Calculated properties

PET-MAD, by classical dynamics gives pyrochlore Ca₂Sb₂O₇ (element: O, temperature: 1200, vacancies: 2) (remark: an upper limit) a log10 of the O tracer diffusion coefficient (or its upper bound) at 1200 K with 2% O vacancies, from MD with a universal interatomic potential of -8.34 cm²/s and a base-10 logarithm of the oxygen ion conductivity (or its upper limit) at 1200 K with 2% vacancies on the oxygen sublattice from molecular dynamics using a universal machine-learning potential of -2.87 S/cm.
PET-MAD, by classical dynamics gives LaTaO₄ in C2/c (element: O, temperature: 1200, vacancies: 2) a log10 of the O tracer diffusion coefficient (or its upper bound) at 1200 K with 2% O vacancies, from MD with a universal interatomic potential of -6.60 cm²/s, a base-10 logarithm of the oxygen ion conductivity (or its upper limit) at 1200 K with 2% vacancies on the oxygen sublattice from molecular dynamics using a universal machine-learning potential of -1.33 S/cm and an activation energy of oxygen self-diffusion with 2% vacancies on the oxygen sublattice from molecular dynamics with a universal machine-learning interatomic potential of 0.46 eV.